Simulation summary

compound  space group  system  theory  remark  result
cubic YPo  Fm$\bar{3}$m, no. 225  -  HSE06 hybrid DFT  -  DOS near E$_{F}$ (about ±0.2 eV) 0.584 states/eV per atom; average Fermi velocity 7.953 10⁵ m/s
orthorhombic Pd$_{5}$Zn$_{2}$Si  Pbam, no. 55  In dopant on a Zn site, 1 out of 8  r2SCAN meta-GGA  -  DOS near E$_{F}$ (about ±0.4 eV) 0.290 states/eV per atom
Hf3C  P6322  -  rMS-RPBEl  -  volume per atom 18 Å3/atom
tetragonal Sc$_{2}$HfRu$_{3}$  P4/mmm, no. 123  -  MACE-MPA-0 (machine-learned potential)  -  ΔE$_{f}$ -0.7 eV/atom
tetragonal Ta$_{2}$NbMo$_{5}$  I4/mmm, no. 139  Hf dopant on a Nb site, 1 out of 4  HSE06 hybrid DFT  -  DOS near E$_{F}$ (about ±0.4 eV) 0.506 states/eV per atom
tetragonal Nb$_{7}$Mo (100) surface  I4/mmm, no. 139  6.9 Å thick film  DFT (PBEsol)  -  surface energy γ 2.5 J m⁻²
triclinic CoAgCu$_{5}$  P1, no. 1  Fe dopant on a Cu site (next to 1 Ag, 1 Co and 10 Cu), 1 out of 20  DFT (PBEsol)  doubtful  DOS near E$_{F}$ (about ±0.4 eV) 0.702 states/eV per atom; largest on-site spin moment 2.684 μ_B
monoclinic Sc$_{2}$Se$_{3}$ (010) surface  P2$_{1}$/m, no. 11  3.8 Å thick film  HSE06 hybrid DFT  -  E$_{vac}$ − E$_{VBM}$ 6.7 eV
rhombohedral Hf$_{6}$ZrCN$_{6}$  R3m, no. 160  -  DFT (PBEsol)  -  DOS near E$_{F}$ (about ±0.4 eV) 0.283 states/eV per atom
monoclinic Sm$_{3}$SbO$_{3}$  C2/m, no. 12  -  DFT (PBEsol)  -  DOS near E$_{F}$ (about ±0.4 eV) 3.227 states/eV per atom; degree of spin polarisation around E$_{F}$ 94.59 %; largest on-site spin moment 5.111 μ_B
InAu2Sb  R-3m  -  PET-MAD-S 1.6 (machine-learned potential)  -  C44 25.86 GPa; Poisson's ratio from the Hill-averaged bulk and shear moduli 0.430; polycrystalline longitudinal sound velocity 2.896 km/s; transverse sound velocity v$_{t}$ of the polycrystalline aggregate 1.016 km/s; θ$_{D}$ from the mean sound velocity 121.2 K
tetragonal BaCa$_{4}$Zn (110) surface  P4/mmm, no. 123  8.1 Å thick film  DFT (PBEsol)  -  workfunction 2.7 eV
HfZrN2  P63/mmc  -  DFT (PBEsol)  without LO-TO splitting  top zone-centre optical mode 586 cm⁻¹
rhombohedral CdAlSbSe  R3m, no. 160  Bi dopant on a Sb site, 1 out of 16  PET-OMat-S (machine-learned potential)  -  energy of substitution 0.5 eV
tetragonal Ta$_{5}$RhPt$_{4}$ (101) surface  P4/mmm, no. 123  5.5 Å thick film  EV93  -  workfunction 4.1 eV
monoclinic CaRhSn$_{2}$  P2$_{1}$/m, no. 11  -  PBEsol+DMFT  -  maximum long-time d-shell magnetic moment in the paramagnetic phase 0.046 μ_B; max. instantaneous d moment 1.096 μ_B; mass enhancement factor 1.034
Yb2MnSe4  I41/amd  Cr substituting for Mn, 1 in 4  AM05  doubtful: it includes the strain energy of another functional's geometry  energy of substitution 1.3 eV
monoclinic Al$_{3}$As$_{2}$Sb  Pm, no. 6  neutral As monovacancy (site 3 of 4), 48 atoms/cell  HSE06 hybrid DFT  -  average outward breathing displacement of the defect's nearest neighbours -0.182 Å; maximum atomic displacement in the host lattice 0.720 Å
Mo3Cr  Pm-3n  neutral Cr vacancy, 32-atom cell, Mo-rich  SevenNet-0 (machine-learned potential)  -  defect formation energy 1.9 eV
orthorhombic ordered BaSe$_{0.5}$Te$_{0.5}$  Pmmn, no. 59  Cl dopant on a Se site, 1 out of 8  r2SCAN meta-GGA  -  lattice parameter a 4.822 Å; cell length b 6.869 Å; c-axis lattice parameter 9.678 Å; average bond length at the dopant site (6 nearest neighbors) 3.455 Å; change in cell volume per atom -0.667 %
Pd2SnPbF12  R-3m  -  r2SCAN meta-GGA  -  electron effective mass 0.64 m0
monoclinic CsCrP$_{2}$S$_{7}$  C2, no. 5  As dopant on a S site (site 1 of 4), 1 out of 28  r2SCAN+rVV10  doubtful: the run may have ended in a false, metastable or unconverged electronic or spin state  energy of substitution 1.8 eV
tetragonal RuIn$_{2}$  P4/mmm, no. 123  neutral native In interstitial, 24 atoms/cell  SCAN+rVV10  -  DOS near E$_{F}$ (about ±0.4 eV) 0.493 states/eV per atom
trigonal U$_{2}$PN$_{2}$  P$\bar{3}$m1, no. 164  As dopant on a P site, 1 out of 6  r2SCAN meta-GGA  doubtful: it includes the strain energy of another functional's geometry  energy of substitution 0.2 eV